| Formula | Symmetry | System | Method | Remark | Result |
|---|---|---|---|---|---|
| Sr-Ag-Ga compound Sr2AgGa | P21/m | strontium-site sodium (next to 4 Ag and 3 Ga), 1 out of 16 | HSE | - | electronic DOS in a window of about ±0.4 eV centered on the Fermi energy 0.550 states/eV per atom |
| 4H-Ag | P63/mmc | Ta substituting for Ag (site 2 of 2), 1 in 36 | HSE | - | electronic DOS in a window of about ±0.4 eV centered on the Fermi energy 0.292 states/eV per atom |
| L12 GeNi3 | - | germanium-site lithium, 1 out of 8 | r²SCAN | - | electronic DOS in a window of about ±0.4 eV centered on the Fermi energy 0.600 states/eV per atom; spin polarisation near the Fermi level -33.57 %; cell spin magnetic moment 4.503 μ_B; largest atomic spin magnetic moment 0.261 μ_B |
| TiAl3 | I4/mmm | - | AM05 | - | electronic DOS in a window of about ±0.4 eV centered on the Fermi energy 0.382 states/eV per atom |
| rock-salt scandium monoselenide | Fm-3m | scandium-site bismuth, 1 out of 16 | LDA | - | electronic DOS in a window of about ±0.4 eV centered on the Fermi energy 0.682 states/eV per atom |
| calcium manganese antimonide CaMnSb2 | P4/nmm | - | r2SCAN+rVV10 | not the ground state; doubtful | electronic DOS in a window of about ±0.4 eV centered on the Fermi energy 0.467 states/eV per atom |
| V-Mo-Ir compound V2MoIr | Fm-3m | iridium-site platinum, 1 out of 8 | WC | - | electronic DOS in a window of about ±0.4 eV centered on the Fermi energy 1.196 states/eV per atom |
| Ca-Sc-Sn compound CaScSn6 | P4/mmm | scandium-site tantalum, 1 out of 4 | GGA-PBEsol | - | electronic DOS in a window of about ±0.4 eV centered on the Fermi energy 0.505 states/eV per atom |
| S2SnTe2Zr | P3m1 | tin-site bismuth (next to 6 S), 1 out of 8 | LDA | - | electronic DOS in a window of about ±0.4 eV centered on the Fermi energy 0.385 states/eV per atom |
| C3Si11 | Cm | neutral hydrogen at an interstitial site, supercell size: 42 atoms | v2-sregTM | - | electronic DOS in a window of about ±0.4 eV centered on the Fermi energy 0.139 states/eV per atom |
| barium platinum copper antimonide Ba2PtCuSb2 | P-6m2 | neutral carbon at an interstitial site, supercell size: 24 atoms | HSE | - | electronic DOS in a window of about ±0.4 eV centered on the Fermi energy 0.249 states/eV per atom |
| A15 AuNb3 | - | niobium-site tungsten, 1 out of 24 | r²SCAN | - | electronic DOS in a window of about ±0.4 eV centered on the Fermi energy 1.135 states/eV per atom |
| Ca-Ag-Ga compound CaAg6Ga4 | P-6m2 | gallium-site tin (9-fold site), 1 out of 12 | GGA-PBEsol | - | electronic DOS in a window of about ±0.4 eV centered on the Fermi energy 0.354 states/eV per atom |
| hexagonal GaMn3 | - | manganese-site hafnium, 1 out of 18 | GGA-PBEsol | not the ground state | electronic DOS in a window of about ±0.4 eV centered on the Fermi energy 1.212 states/eV per atom; spin polarisation near the Fermi level 29.11 %; cell spin magnetic moment 24.01 μ_B; largest atomic spin magnetic moment 1.660 μ_B |
| CoPtNi6 | P-6m2 | neutral Co-on-Ni antisite (site 1 of 2), 24-atom cell | r²SCAN | - | electronic DOS in a window of about ±0.4 eV centered on the Fermi energy 1.224 states/eV per atom; spin polarisation near the Fermi level -74.90 %; cell spin magnetic moment 21.45 μ_B; largest atomic spin magnetic moment 2.099 μ_B |
| W-Mo-Pt compound W3Mo3Pt2 | P4mm | tungsten-site manganese (next to 2 Mo, 4 Pt and 6 W), 1 out of 12 | HSE | - | electronic DOS in a window of about ±0.4 eV centered on the Fermi energy 0.611 states/eV per atom; spin polarisation near the Fermi level -2.31 %; cell spin magnetic moment 3.201 μ_B; largest atomic spin magnetic moment 4.101 μ_B |
| Ag-Cu-In compound AgCuIn4 | P4/mmm | - | HSE12+SOC | - | electronic DOS in a window of about ±0.4 eV centered on the Fermi energy 0.297 states/eV per atom |
| niobium silicide Nb3Si2 | P4/mbm | silicon-site gold, 1 out of 12 | r²SCAN | - | electronic DOS in a window of about ±0.4 eV centered on the Fermi energy 0.478 states/eV per atom |
| MoPt4 | I4/mmm | Ag substituting for Pt (next to 12 Pt), 5% Ag | HSE | - | electronic DOS in a window of about ±0.4 eV centered on the Fermi energy 0.669 states/eV per atom |
| Pd-Cu-In compound Pd3Cu3In2 | Pmmm | indium-site lead, 1 out of 8 | r2SCAN+SOC | - | electronic DOS in a window of about ±0.4 eV centered on the Fermi energy 0.326 states/eV per atom |
| Ca3LaPt8 | Cm | Y substituting for Ca (next to 4 Ca and 12 Pt), 1 in 9 | GGA-PBEsol | - | electronic DOS in a window of about ±0.4 eV centered on the Fermi energy 0.593 states/eV per atom |
| tantalum iridium silicide TaIrSi | Pnma | iridium-site silver, 25% Ag doping | r²SCAN | - | electronic DOS in a window of about ±0.4 eV centered on the Fermi energy 0.415 states/eV per atom |
| NTi2Zn MAX phase | - | zinc-site bismuth, 1 out of 8 | r2SCAN+SOC | - | electronic DOS in a window of about ±0.4 eV centered on the Fermi energy 0.448 states/eV per atom |
| kotulskite (palladium monotelluride) | - | tellurium-site bromine, 1 out of 24 | HSE | doubtful | electronic DOS in a window of about ±0.4 eV centered on the Fermi energy 0.361 states/eV per atom |
| Ir-Rh compound Ir4Rh5 | I4/mmm | neutral oxygen at an interstitial site, supercell size: 27 atoms | r2SCAN+D3(BJ)-ATM | - | electronic DOS in a window of about ±0.4 eV centered on the Fermi energy 1.185 states/eV per atom |
| Pt3Sn4 | R-3m | neutral Sn vacancy (7-fold site), 28-atom cell | GGA-PBEsol | - | electronic DOS in a window of about ±0.4 eV centered on the Fermi energy 0.351 states/eV per atom |
| Ti-Ru-Rh-Al compound Ti2Ru3RhAl2 | Pmm2 | ruthenium-site tungsten (next to 2 Al, 2 Rh, 4 Ru and 6 Ti), 1 out of 12 | GGA-PBEsol | - | electronic DOS in a window of about ±0.4 eV centered on the Fermi energy 0.514 states/eV per atom |
| Sr2Zn4AlGe3 | P-4m2 | neutral Sr vacancy, 30-atom cell | r²SCAN | - | electronic DOS in a window of about ±0.4 eV centered on the Fermi energy 0.245 states/eV per atom |
| Pd3In | Pmmn | Hg substituting for In, 1 in 8 | r²SCAN | - | electronic DOS in a window of about ±0.4 eV centered on the Fermi energy 0.482 states/eV per atom |
| Sr2CuO2ClI | I4mm | neutral O vacancy, 35-atom cell | r²SCAN | - | electronic DOS in a window of about ±0.4 eV centered on the Fermi energy 0.104 states/eV per atom |
| 6H-BaFeO3 | P63/mmc | Sc substituting for Ba (site 2 of 2), 1 in 6 | r²SCAN | doubtful: the run may have ended in a false, metastable or unconverged electronic or spin state | electronic DOS in a window of about ±0.4 eV centered on the Fermi energy 0.228 states/eV per atom; spin polarisation near the Fermi level -96.87 %; cell spin magnetic moment 19 μ_B; largest atomic spin magnetic moment 3.910 μ_B |
| Cr4ZnGaS8 | I-4m2 | neutral Cr vacancy, 28-atom cell | r²SCAN | - | electronic DOS in a window of about ±0.4 eV centered on the Fermi energy 0.111 states/eV per atom; spin polarisation near the Fermi level 90.70 %; cell spin magnetic moment 19.99 μ_B; largest atomic spin magnetic moment 2.891 μ_B |